## subsurface interstitial F under the Si-terminated Mo3Si(110) surface, the most weakly bound atom of an adsorbed layer of 10.3 F atoms/nm² (7 per cell), with the others left on the surface, most stable site up to 2.15 Å deep
r²SCAN+rVV10 on rescaled rev-vdW-DF2 geometries results
remark: the same calculation in rev-vdW-DF2 missed its lab check on pure metals; reference state: metastable, as a structure with another adatom moved lies lower
relative energy vs. surface F: 4.99 eV

## interstitial F in the subsurface of Al/Ni-terminated NiAl(110), F coverage 5.7 atoms/nm² (4 per cell), most weakly bound atom at its most stable site 2.15–4.3 Å below the surface, the rest staying adsorbed
BEEF-vdW on rescaled rev-vdW-DF2 geometries results
remark: the same calculation in rev-vdW-DF2 missed its lab check on pure metals; metastable, as a structure with a displaced host atom lies over 1 eV lower
relative energy vs. surface F: 3.20 eV

## Si-terminated PtSi(011) with subsurface interstitial F, axis convention b < a < c, 5.1 F atoms per nm² (4 per cell), most weakly bound atom in the most stable subsurface site at 2.37–4.73 Å, other atoms of the layer left on the surface
BEEF-vdW on rescaled rev-vdW-DF2 geometries results
remark: the same calculation in rev-vdW-DF2 missed its lab check on pure metals
relative energy vs. surface F: 3.82 eV